formula	symmetry	case	experiment	theory	remark	theoretical bandgap energy [eV]
orthorhombic La2OS2	No. 36	(010) facet, film thickness 7.6 Å	-	HSE06	-	3.02
orthorhombic NbCoB2	No. 62	-	-	HISS	-	0.00
rhombohedral La2CuSi	No. 160	(11-20) facet, film thickness 4.2 Å	-	LDA	-	0.00
rhombohedral LiSn3BiTe5	No. 160	(11-20) facet, film thickness 4.4 Å	-	HSEsol	-	1.52
orthorhombic AgGaS2	No. 31	(100) facet, film thickness 7.8 Å	bulk AgGaS2 (I-42d): band gap = 2.76 eV (298 K)	HSE06	-	2.58
trigonal AgAlSe2	No. 156	(11-20) facet, film thickness 7.4 Å	bulk AgAlSe2 (chalcopyrite, I-42d): band gap = 2.55 eV	HSE06	doubtful: the cells may differ in a second way, such as a distortion that only some of them made, so their differences needn't come from the stated change	3.09
Mg2Zn3Al2	-	(010)-oriented slab, ~10 Å thick, indexed on the ordered crystal's axes, outermost Mg replaced by Ag	-	HISS	-	0.00
monoclinic BaPdIn	No. 12	(001) facet, film thickness 22.8 Å	-	HISS	-	0.00
MgCd2ZnTe4	Cm	-	-	GW (G₀W₀@HSE06)	-	2.44
tetragonal Ti3Cu2Ga	No. 123	(101) facet, film thickness 10.8 Å	-	HSE06	-	0.00
tetragonal IrNiCu2	No. 99	(110) facet, film thickness 9.2 Å	-	PBEsol	-	0.00
tetragonal Li2TlAsS4	No. 121	-	-	r2SCAN	-	1.66
orthorhombic Hf3CoGe2	No. 62	(001) facet, film thickness 15.4 Å	-	r2SCAN+rVV10	-	0.00
trigonal Pd2Ag7	No. 162	-	-	PBEsol	-	0.00
monoclinic Y3Ru4Sb	No. 12	-	-	PBEsol	-	0.00
MnNi4Ge	-	(100) film, about 11 Å thick (on the ordered crystal's own axes), with Fe for the outermost Ni	-	HSE06	-	0.00
monoclinic ordered Zr0.25Ti0.75MoGe	No. 6	-	-	PBEsol	-	0.00
Ta3MoGa2C2	P3m1	(11-20) surface, 4.6 Å film	-	HISS+SOC	-	0.00
tetragonal SrPtAgGa2	No. 129	-	-	HSE12s	-	0.00
IrB	-	(11-20) film, about 14 Å thick	-	HISS	-	0.00
orthorhombic InGaNSb	No. 31	(100) facet, film thickness 11.5 Å	-	HSE06	-	0.74
orthorhombic ordered In0.2Ga0.8As0.8Sb0.2	No. 44	-	-	HSE06	-	0.61
monoclinic PbSn5Te6	No. 12	(010) facet, film thickness 13.4 Å	-	HSEsol	-	0.77
Hf3Zr3CoAl2	P-62m	-	-	r2SCAN	-	0.00
tetragonal Ir2RhPt12	No. 87	-	-	vdW-DF2	-	0.00
cubic ScZrRuCo	No. 216	(110) facet, film thickness 8.9 Å	-	r2SCAN+rVV10	-	0.00
monoclinic ordered Ba0.5Sr0.5PdTe	No. 7	-	-	PBE0	-	1.51
CoSb2-type IrN2	-	-	-	CAM-B3LYP	-	3.99
orthorhombic ordered Rb0.5K0.5CO	No. 63	-	-	HSE06	-	3.41
Th4CuAg3As4O4	I-42m	-	-	HSE06	-	0.31
Co2Pt2NiAl	-	(010)-oriented slab, ~7 Å thick, indexed on the ordered crystal's axes, outermost Al replaced by Ru	-	LDA	-	0.00
tetragonal Al2SnTe	No. 122	-	-	HSE06	-	1.66